Computed values

DFT (r2SCAN) gives the (100) surface of Ga3NPAs (space group Imm2, No. 44) (t_film = 3.7 Å) a surface energy γ of 0.6 J m-2.